Simulation summary

At the DFT (r2SCAN) level, the (100) surface plane of Be11 Pt1 Se12 (space group Pmna) (remark: perhaps lowered by a distortion) shows a surface energy γ of 0.18 J m-2.